NiO (nickelous oxide) (R-3m) by PBE => lattice constant a 2.970 Å, lattice constant c 7.230 Å [measured: a = 4.18 Å (NaCl type, rhombohedrally distorted)]
Bi2Sb2S3Se3 (Cm), Cl_Se center (site 1 of 3), 1 of 9 replaced by PBE+D3(BJ) => lattice constant a 6.974 Å, lattice constant b 4.082 Å, lattice constant c 18.51 Å, mean distance from the doped site to its 6 nearest neighbours 3.094 Å, change in volume per atom 0.968 %
SnZrS4 (P-3m1), Se_S center (site 2 of 4), 1 of 24 replaced by PBE+D3(BJ) => lattice constant a 3.656 Å, lattice constant c 23.09 Å, mean distance from the doped site to its 3 nearest neighbours 2.687 Å, change in volume per atom 0.664 %
InBNSb (R3m), O_N center, 1 of 7 replaced by PBEsol => lattice constant a 3.634 Å, lattice constant c 18.08 Å, mean distance from the doped site to its nearest neighbour 1.499 Å, change in volume per atom 0.909 %
InGa2P3 (P3m1), Sn substituting for Ga (site 1 of 2), 1 in 8 by r2SCAN => lattice constant a 4.012 Å, lattice constant c 9.755 Å, mean distance from the doped site to its 4 nearest neighbours 2.551 Å, change in volume per atom 3.067 %
Al2PAs (P3m1) by r2SCAN => lattice constant a 3.936 Å, lattice constant c 19.41 Å
NiPtSi2 (Pmn21), Fe_Ni center, 25% Fe substitution by PBE => lattice constant a 3.477 Å, lattice constant b 5.367 Å, lattice constant c 5.913 Å, mean distance from the doped site to its 10 nearest neighbours 2.567 Å, change in volume per atom -0.662 %
CdO (Cmc21), In substituting for Cd, under +1% of biaxial strain in the (11-20) plane, 6.25% In by PBEsol => lattice constant a 3.585 Å, lattice constant b 6.364 Å, lattice constant c 5.742 Å, mean distance from the doped site to its 4 nearest neighbours 2.089 Å, change in volume per atom -0.043 %
CrPS4 (chromium phosphorus tetrasulfide), sheet by r2SCAN => lattice constant a 7.310 Å, lattice constant b 10.86 Å, mean distance to the nearest neighbour 2.099 Å, height between the outermost atoms 3.709 Å, mean distance from P to its 4 nearest neighbours 2.047 Å
Hf3CN2 (Immm) by r2SCAN => lattice constant a 3.229 Å, lattice constant b 4.556 Å, lattice constant c 9.703 Å, density 13.39 g/cm³, mean distance to the nearest neighbour 2.270 Å, shortest distance between two atoms 2.261 Å
HfSSe (P21/m) by r2SCAN+D3(BJ) => lattice constant a 6.086 Å, lattice constant b 3.684 Å, lattice constant c 6.370 Å, density 6.732 g/cm³, mean distance to the nearest neighbour 2.571 Å, β of the conventional cell 90.75 °
MgCaAsBr (Pmm2), P_As center, 1 of 8 replaced by PBE => lattice constant a 4.566 Å, lattice constant b 4.739 Å, lattice constant c 6.158 Å, mean distance from the doped site to its 4 nearest neighbours 2.600 Å, change in volume per atom -0.579 %
Ti3SeS2 (Cm), Hf_Ti center (next to 3 S and 3 Se), 1 of 18 replaced by PBEsol => lattice constant a 8.662 Å, lattice constant b 3.281 Å, lattice constant c 6.544 Å, mean distance from the doped site to its 6 nearest neighbours 2.545 Å, change in volume per atom 1.065 %
ScInZr2N4 (R3m), Cd substituting for In, 1 in 4 by r2SCAN => lattice constant a 3.254 Å, lattice constant c 31.82 Å, mean distance from the doped site to its 6 nearest neighbours 2.406 Å, change in volume per atom 0.418 %
CuCoTi2 (P21/m) by LDA => lattice constant a 6.106 Å, lattice constant b 3.012 Å, lattice constant c 6.416 Å, density 6.975 g/cm³, mean distance to the nearest neighbour 2.396 Å, β of the conventional cell 118.3 °
Nb2Ta2AsP3 (C2) by PBE => lattice constant a 4.772 Å, lattice constant b 11.49 Å, lattice constant c 4.772 Å, β of the conventional cell 90.67 °